At the r2SCAN level, tetragonal Sr<sub>5</sub>CaZn<sub>4</sub> (P4/mmm) shows an electrons per atom (filled shells, Zn 3d) of 10 and a band centre from the Fermi level (filled shells, Zn 3d) of -7.18 eV.
According to r²SCAN+rVV10, monoclinic CuH<sub>10</sub>C<sub>10</sub>P<sub>2</sub>O<sub>2</sub>I (C2) has an electrons per atom (filled shells, P 3p) of 3.1, a band centre from the valence band top (filled shells, P 3p) of -3.51 eV, an electrons per atom (filled shells, O 2p) of 4.6, a band centre from the valence band top (filled shells, O 2p) of -5.84 eV, an electrons per atom (filled shells, I 5p) of 5.5 and a band centre from the valence band top (filled shells, I 5p) of -2.17 eV.
According to r2SCAN, monoclinic Zr<sub>2</sub>TiNi<sub>2</sub>Pd<sub>2</sub>As<sub>4</sub> (Pm) has an electrons per atom (filled shells, Zr 4d) of 3.1, a band centre from the Fermi level (filled shells, Zr 4d) of -3.01 eV, an electrons per atom (filled shells, Ti 3d) of 2.9, a band centre from the Fermi level (filled shells, Ti 3d) of -2.16 eV, an electrons per atom (filled shells, Ni 3d) of 8.9 and a band centre from the Fermi level (filled shells, Ni 3d) of -2.21 eV.
At the r2SCAN level, tetragonal Ca<sub>5</sub>MgCu (P4/mmm) shows an electrons per atom (filled shells, Cu 3d) of 9.9 and a band centre from the Fermi level (filled shells, Cu 3d) of -2.94 eV.
According to r2SCAN, tetragonal BaRu<sub>2</sub>Ge<sub>2</sub> (I4/mmm) has an electrons per atom (filled shells, Ba 5p) of 6.0, a band centre from the Fermi level (filled shells, Ba 5p) of -13.29 eV, an electrons per atom (filled shells, Ru 4d) of 7.6, a band centre from the Fermi level (filled shells, Ru 4d) of -2.05 eV, an electrons per atom (filled shells, Ge 4s) of 1.5 and a band centre from the Fermi level (filled shells, Ge 4s) of -8.80 eV.
At the r2SCAN level, rhombohedral LaTa<sub>2</sub>Co<sub>9</sub> (R-3m) shows an electrons per atom (filled shells, La 5d) of 2.8, a band centre from the Fermi level (filled shells, La 5d) of -3.06 eV, an electrons per atom (filled shells, La 4f) of 0.3, a band centre from the Fermi level (filled shells, La 4f) of -2.05 eV, an electrons per atom (filled shells, Ta 5d) of 4.1 and a band centre from the Fermi level (filled shells, Ta 5d) of -2.72 eV.
According to r2SCAN, cubic YScRuPd (F-43m) has an electrons per atom (filled shells, Pd 4d) of 9.2 and a band centre from the Fermi level (filled shells, Pd 4d) of -3.63 eV.
According to r2SCAN, orthorhombic Pt<sub>2</sub>CuGe (Fmmm) has an electrons per atom (filled shells, Ge 4p) of 2.8 and a band centre from the Fermi level (filled shells, Ge 4p) of -5.49 eV.
At the r²SCAN+rVV10 level, Na3Mg2PaTe6 (C2/m) shows an electrons per atom (filled shells, Pa 6d) of 2.8, an electrons per atom (filled shells, Pa 5f) of 1.7, a band centre from the valence band top (filled shells, Pa 5f) of -0.76 eV, an electrons per atom (filled shells, Te 5s) of 1.8, a band centre from the valence band top (filled shells, Te 5s) of -9.99 eV and an electrons per atom (filled shells, Te 5p) of 4.9.
According to r²SCAN+rVV10, triclinic LiGeTe<sub>2</sub> (P-1) has an electrons per atom (filled shells, Ge 4s) of 1.4, a band centre from the valence band top (filled shells, Ge 4s) of -9.26 eV, an electrons per atom (filled shells, Ge 4p) of 2.5, an electrons per atom (filled shells, Te 5s) of 1.8, a band centre from the valence band top (filled shells, Te 5s) of -10.65 eV and an electrons per atom (filled shells, Te 5p) of 4.5.
At the r²SCAN+rVV10 level, La2FeCo (R3m) shows an electrons per atom (filled shells, Co 3d) of 7.8 and a band centre from the Fermi level (filled shells, Co 3d) of -2.01 eV.
At the r2SCAN level, tetragonal SrAgGa<sub>2</sub>Al (I-4m2) shows an electrons per atom (filled shells, Al 3p) of 2.3 and a band centre from the Fermi level (filled shells, Al 3p) of -3.20 eV.